Computed values

Ga substituting for Al (next to 6 Ag and 4 Al) in YAg7Al5 in C2 (1 in 10) was studied in HSE06, where its density of states within about 0.4 eV of the Fermi level equals 0.245 states/eV per atom. A Nb substitutional on Ge in ZnGeO3 ilmenite (25% Nb-doped) was studied in B3LYP, where its calculated widest gap near the Fermi level equals 3.010 eV, its calculated gap between filled and empty levels equals 0.694 eV, its net spin moment of the cell equals 1 μB and its largest spin moment on one atom equals 0.547 μB. Within AM05, a neutral N vacancy in Al3BN2P2 in P-4m2 (64 atoms/cell) is found to have a calculated gap between filled and empty levels of 0.000 eV. Within PBEsol, Ru3WSiGe in I4/mmm is found to have a density of states within about 0.4 eV of the Fermi level of 0.463 states/eV per atom and an energy of mixing from WRu3Si2 and WRu3Ge2 in the P4/mmm structure of 15.23 meV/atom. Within HSE06, a P substitutional on Si (site 13 of 13) in Ge2Si13C in Cm (sublattice concentration 1/39) is found to have a calculated widest gap near the Fermi level of 0.422 eV and a calculated gap between filled and empty levels of 0.000 eV. A Si substitutional on Ga (next to 3 As and 1 P) in Ga3In5PAs7 in Pmm2 (sublattice concentration 1/6) was studied in r2SCAN, where its lattice constant a equals 4.183 Å, its lattice constant b equals 8.418 Å, its lattice constant c equals 11.79 Å, its mean distance from the doped site to its 4 nearest neighbours equals 2.404 Å and its change in volume per atom equals 0.111 %. Cd6STe5 in P3m1 was studied in HISS, where its calculated widest gap near the Fermi level equals 1.515 eV and its calculated gap between filled and empty levels equals 1.515 eV. Ga2AuAg7Sb in Cm was studied in MACE-MPA-0 (machine-learned potential), where its transverse speed of sound in a polycrystal equals 1.202 km/s and its elastic Debye temperature equals 153.5 K. Within optB88-vdW, a neutral Hf vacancy in TiZrHfTe6 in P3m1 (36 atoms/cell) is found to have a density of states within about 0.4 eV of the Fermi level of 0.500 states/eV per atom. Within r2SCAN, AgCuB2Se4 in I-4 is found to have a volume of 18.1 Å³ per atom. WZrGe(100) surface in Pnma (d_slab = 14.0 Å) was studied in PBEsol, where its work function equals 3.28 eV. Ti2Ir2In in P4/mbm was studied in PBEsol, where its density of states within about 0.4 eV of the Fermi level equals 0.657 states/eV per atom.